When palmierite-type V₂Ba₃O₈ is calculated with r2SCAN+D4, the formation enthalpy is -3.19 eV per atom. When the cesium antimonide Cs₂Sb in Pnma, No. 62 is calculated with SCAN, the formation enthalpy is -0.53 eV per atom.